Crystal; Symmetry; Case; Functional; Remark; Result
Nb in place of one Al atom 2.2 Å below the Al/Rh-terminated RhAl(110) surface; -; -; BEEF-vdW on rescaled rev-vdW-DF2 geometries; the same calculation in rev-vdW-DF2 missed its lab check on pure metals; "E_f(Nb_Al) with respect to solid Nb and Al 1.40 eV; ΔE_seg (this site minus the equivalent site at 4.3 Å depth) -0.46 eV"
H penetration into Ru(10-10); -; the most weakly bound atom of an adsorbed layer of 10.1 H atoms/nm² (7 per cell), with the others left on the surface, from its most stable site up to 2.15 Å deep to that 2.15 to 4.3 Å deep, no tunneling; RPBE + harmonic transition-state theory on rescaled rev-vdW-DF2 geometries and vibrations; "not checked against measurements; the saddle leads to a state with another adatom moved"; "lg(k/s⁻¹) at 200 °C 5.6; lg(k/s⁻¹) at 300 °C 6.9; lg(k/s⁻¹) at 400 °C 7.8"
the reaction SiH2I2* → SiH2I* + I* on Si-terminated tetragonal WSi2(112) precovered with 4.8 CH3 per nm²; -; 1.24 nm² cell; harmonic transition-state theory on r²SCAN+rVV10//rev-vdW-DF2; "the same calculation in rev-vdW-DF2 missed its lab check on clean surfaces' barriers; the surface itself rearranges; the barrier may be too high, as the path starts above the reactants' lowest state; the layer rearranges into a higher form than its reference, and a lower one may exist"; log10(k_rev/s⁻¹) at 300 °C, per site at unit coverages -0.8
a single In adatom at a close-packed step of Ag(100); -; -; transition-state theory on RPBE with r²SCAN+rVV10's prefactor; the same calculation in r2SCAN+rVV10 missed its lab check on barriers; "step-edge diffusion hop rate per path along the lower side of the step at 25 °C 4.3e+09 s⁻¹; step-edge diffusion hop rate per path along the lower side of the step at 100 °C 1.5e+10 s⁻¹; step-edge diffusion hop rate per path along the lower side of the step at 250 °C 6.1e+10 s⁻¹"
B3-type Zn0.67Mg0.33O:Sc with cation-site occupancies of 8.33% Sc and 4.17% compensating vacancies; -; stress-free, one quasi-random Zn26Mg16Sc4O48 cell; PBEsol; not checked against measurements; energy referenced to the wurtzite polymorph 50.9 meV per formula unit
fluorinated monoclinic HfO2(001), with 7.6 bridging F per nm², after adsorbing 5.7 HF per nm²; -; removal of one surface atom as H2O(g), 1.05 nm² cell; HSE06//r²SCAN+rVV10; "not checked against measurements; a rebuilt layer, which a real surface needn't reach; an upper bound; the starting surface has a lower form"; removal energy of the most easily removed site found, with surface species providing any ligands 0.74 eV
theta-alumina; -; complex formed by a fluorine-for-oxygen substitution and a gallium-for-aluminum substitution, charge 0, spin 1/2, on the Al site with 4 O at a mean 1.77 Å and the O site with 3 Al at a mean 1.83 Å, about Cs symmetry, nucleus: F with 2 Al at 1.85 Å, part of the defect, 2.21 Å from the atom with the most spin; HSE06; "this charge is never the stable one; in a test radical the isotropic part was over 25% off the all-electron value"; "¹⁹F hyperfine A-tensor eigenvalue with the smallest absolute value 1372 MHz; intermediate-magnitude principal value of the ¹⁹F hyperfine tensor 1373 MHz; principal value of A(¹⁹F) with the largest magnitude 1703 MHz; core-polarisation correction to a_iso(¹⁹F) -48.1 MHz"
thermal ALD of Cu on Cu(111) from [Cu(N,N'-diisopropylacetamidinate)]2, then Si2H6; -; doses: 10 Pa for 2 s then 100 Pa for 10 s, with 5 s purges, iPr-amd: N,N'-diisopropylacetamidinate; a mean-field microkinetic model on RPBE//rev-vdW-DF2 (worse than guessing on published processes); "this model missed its lab check; the precursor already loosens a ligand as it lands; the model has no sink for the precursor's carbon, so any that stays limits growth; no growth of Cu, with solid Cu15Si4 favoured; that may be false, as this functional puts deposition too far uphill"; "net Cu loading per cycle at T = 100 °C 0.00 atoms/nm²; net Cu loading per cycle at T = 200 °C 0.00 atoms/nm²"
CH3CHOH on Ir(111) with 1.9 hfac nm⁻² preadsorbed; -; 1.61 nm² cell, hfac: hexafluoroacetylacetonate; r²SCAN+rVV10//rev-vdW-DF2; the same calculation in rev-vdW-DF2 missed its lab check on clean surfaces; formation energy referenced to gas-phase CH4, H2O and H2 0.96 eV
MgZnSe2; P-4m2; iron-for-magnesium substitution, an ordered alloy; r²SCAN+rVV10 with HSE06 band edges; "such peaks were too low in GaN; this method missed its lab check on levels"; PL band maximum ħω_max for radiative capture of a CBM electron in charge state +1 1.60 eV
amorphous ternary oxide containing gallium and zinc in a mole ratio of 1 to 1; -; "Ga atom (bonded to 4 O; 2.74 Å from the defect) at interstitial H (charge -1; as H on metal; nearest metals Zn at 1.7 Å, Ga at 1.8 Å, Zn at 2.6 Å, Ga at 2.7 Å and Zn at 2.7 Å)"; HSE06 on r²SCAN geometries; "such values missed their lab check; a learned potential made the glass; usually not the lowest form at this charge"; ⁷¹Ga quadrupolar coupling constant C_Q -16.3 MHz
H-terminated Si(111) (apart from the reaction site); -; band of the umbrella of GeH3 bonded to Si (2 modes per cell) at the reacting site after the step Ge2H6(g) → GeH3* + GeH3* (at two neighbouring top atoms (bare Si and bare Si)), 1.2 nm² cell; PBEsol; the product may have lower forms; intensity-weighted mean harmonic frequency 742 cm⁻¹
Ge4Se3S; P-1; palladium interstitial, an ordered alloy; DD-RSH-CAM; "a lower state may be missing; a charge may not be stable; this method missed its lab check on levels"; "zero-phonon energy for electron capture at a centre of charge +1 1.01 eV; Franck-Condon shift d_FC for capture of an electron by a center of charge +1 0.26 eV; PL band maximum ħω_max for radiative capture of a CBM electron in charge state +1 0.74 eV; spectral width of the emission at T = 300 K (e⁻ capture, initial q = +1) 0.28 eV"
C on O's site with added H near the interface of amorphous Al2O3 on amorphous In3GaZn2O8; -; 0.3 Å into the amorphous Al2O3 from interface 1; HISS; "one site in one model; one charge is only metastable; the passivant doesn't stay bonded at the defect; includes a wider rearrangement of the stack; an unsure charge correction; the same calculation in HSE06 missed its lab check"; (+5/+4) charge transition level above the VBM of amorphous In3GaZn2O8 4.91 eV
reaction Co(Me-amd)* → Co* + Me-amd* on Co(0001); -; Me-amd: N,N'-dimethylacetamidinate; harmonic transition-state theory on optB88-vdW//rev-vdW-DF2; "the same calculation in rev-vdW-DF2 missed its lab check on barriers; the saddle has no imaginary mode on a rigid slab"; "log10 k_f(200 °C) in s⁻¹ 11.0; log10 k_f(300 °C) in s⁻¹ 11.3; log10 k_f(400 °C) in s⁻¹ 11.6; log10(k_rev/s⁻¹) at 300 °C, per site at unit coverages 11.0"
gas-phase abstraction Al(CH3CH(CH3)O)(CH3)2 + NH2 → Al(CH3CH(CH3)O)(CH2)(CH3) + NH3; -; -; ωB97M-V//ωB97X-D3(BJ); -; "Eckart tunnelling factor κ at 100 °C for the highest TS 1; Eckart tunnelling factor κ at 200 °C for the highest TS 1; Eckart tunnelling factor κ at 300 °C for the highest TS 1; Eckart tunnelling factor κ at 400 °C for the highest TS 1"
NiGe; Pnma; MnP-type structure, axes b < a < c, in shear on (010) along [001], other stresses relaxed; PBEsol; not checked against measurements; engineering shear strain at peak shear stress 10.5 %
amorphous ternary oxide containing indium and gallium in a mole ratio of 2 to 1; -; "O atom (bonded to 3 In; 3.76 Å from the defect) at an O vacancy (charge +2; the missing O was bonded to 2 In and 1 Ga; nearest metals Ga at 2.0 Å, In at 2.3 Å, In at 2.6 Å, Ga at 2.9 Å and Ga at 3.7 Å)"; r2SCAN; "such values missed their lab check; a learned potential made the glass"; "C_Q (e²qQ/h) of ¹⁷O 6.22 MHz; η_Q 0.31"
Pt_2 on clean TiC(100); -; lowest form found, unreacted with the surface; r²SCAN+rVV10; this method missed its lab check; "cluster binding energy per atom vs. separated adatoms on the surface (positive = bound) 0.28 eV; energy required to detach a single atom from the cluster onto the bare surface as an isolated adatom 0.56 eV; formation energy per atom with respect to bulk metal 0.98 eV; per-atom atomisation energy of the adsorbed cluster into gas-phase atoms, leaving the clean slab 5.13 eV"
elementary step MoBr4* → MoBr3* + Br* on Al-covered Mo(110) with 14.3 preadsorbed Al atoms per nm²; -; 1.12 nm² cell; rev-vdW-DF2; this method missed its lab check on clean surfaces' barriers; apparent activation energy relative to the gas-phase reactant -3.59 eV
(101) face of alpha-cristobalite SiO2 carrying 4.9 hydroxyls per square nanometre as single silanols; -; "O atom (in C6H15O6Si; bonded to C and O) of the adsorbed product of the step O-Si(OEt)3* + O3 → O-Si(OEt)2(OCHMe-OOOH)* (earlier: Si(OEt)4 binds at O-H and loses OEt as EtOH), coverage 0.61 per nm²"; r²SCAN ΔSCF on r²SCAN+rVV10 geometries; "its lab check passed, but had no case like this; the product may have lower forms"; "O 1s core ionization energy (relative to the vacuum level of the surface with no adsorbate, calibrated using one experimental peak) 539.50 eV; O 1s BE shift from the substrate signal 1.53 eV; O 1s initial-state shift vs. the substrate line 1.96 eV; O 1s core-level shift from the substrate line (final-state part only) -0.43 eV"
a 3-atom Ni cluster on β-Si3N4(10-10) with 4.5 NH2 and 4.5 NH per nm²; -; lowest form found, unreacted with the surface; rev-vdW-DF2; "the same calculation in r2SCAN+rVV10 missed its lab check; may include a change of the surface itself; an atom lies within the surface"; "cluster binding energy per atom vs. separated adatoms on the surface (positive = bound) 0.84 eV; formation energy per atom with respect to bulk metal 2.05 eV"
amorphous ternary oxide containing indium and gallium in a mole ratio of 1 to 1; -; "O atom (bonded to 3 In; 3.03 Å from the defect) at an O vacancy holding two H (charge 0; as two H on metals; the missing O was bonded to 2 In and 2 Ga; nearest metals Ga at 2.2 Å, Ga at 2.2 Å, In at 2.3 Å, In at 2.8 Å and In at 3.4 Å)"; LAK on r²SCAN geometries; "such values missed their lab check; a learned potential made the glass"; C_Q (e²qQ/h) of ¹⁷O 4.43 MHz
clean rutile SnO2(110) surface; -; etch step Br2(g) → Br (on 1 O) + Br (on 1 Sn) (Br2 breaking its Br-Br bond), 1.29 nm² cell; r²SCAN+rVV10; sensitive to the slab's thickness; "highest occupied level of the slab relative to the vacuum level before reaction -7.83 eV; E_LUMO (slab, before reaction, vs. vacuum) -6.43 eV; shift in the cell's outward dipole moment in the adsorbed-product state, referenced to the surface before the step 0.08 e Å"
Be atom inserted into amorphous TiSi; -; relaxed from the largest voids, mean over sites; r2SCAN; "not checked against measurements; a learned potential made the glass"; dissolution energy relative to bulk Be -0.02 eV
O abstraction from HCHO* forming CH2* and O* on Rh(111) functionalized with 1.9 acac per nm²; -; 1.57 nm² cell, acac: acetylacetonate; r²SCAN+rVV10//rev-vdW-DF2; "the same calculation in rev-vdW-DF2 missed its lab check on clean surfaces' barriers; the slab's lower magnetic state isn't used; the clean surface's cell may differ in width"; ΔE_TS relative to the clean surface (gas-phase reference for both) 0.05 eV
gaseous LaCp2(SH); -; name: bis(cyclopentadienyl)(sulfanyl)lanthanum; ωB97X-D3(BJ); -; "Hirshfeld atomic charge of La 0.66 e; least positive Hirshfeld charge on one cyclopentadienyl ligand -0.17 e; most positive Hirshfeld charge on one cyclopentadienyl ligand -0.15 e; hydrosulphide ligand charge (Hirshfeld) -0.34 e"
rock salt magnesium oxide; -; complex formed by a gallium-for-magnesium substitution and a scandium-for-magnesium substitution, in its lowest form at each charge; r2SCAN; not checked against measurements; "trace of the relaxation volume tensor for q = -1, E_F at the VBM 18.8 Å^3; relaxation volume (charge state -1, electron reservoir at the CBM) 9.0 Å^3"
Ni(PF3)4* on Al/Ni-terminated NiAl(110) precovered with 2.4 CH3/nm²; -; 1.64 nm² cell; r²SCAN+rVV10//rev-vdW-DF2; the same calculation in rev-vdW-DF2 missed its lab check on clean surfaces; "adsorption energy ΔE_ads (exothermic negative) -0.64 eV; ΔΔE_ads vs. clean surface (positive = weaker binding) -0.13 eV"
BP (boron phosphide); F-43m; in tension along [111], other stresses relaxed; HSE06 on r²SCAN geometries; on a coarse k-mesh that may miss the band edges; band gap at the r2SCAN maximum stress 1.44 eV
decomposition of adsorbed MoI3 to adsorbed MoI2 and adsorbed I on the silicon-terminated (10-11) face of hexagonal MoSi2; -; -; harmonic transition-state theory on r²SCAN+rVV10//rev-vdW-DF2; "the same calculation in rev-vdW-DF2 missed its lab check on barriers; the surface itself rearranges; no saddle, as the path falls straight to the products"; "log10 k_f(200 °C) in s⁻¹ 11.0; log10 k_f(300 °C) in s⁻¹ 11.3; log10 k_f(400 °C) in s⁻¹ 11.4; log10(k_rev/s⁻¹) at 300 °C, per site at unit coverages 7.2"
reaction AlFI2* → AlFI* + I* on Al-terminated D023-ZrAl3(110); -; -; optB88-vdW//rev-vdW-DF2; the same calculation in rev-vdW-DF2 missed its lab check; "activation energy from the adsorbed reactant 0.09 eV; apparent activation energy relative to the gas-phase reactant -2.51 eV"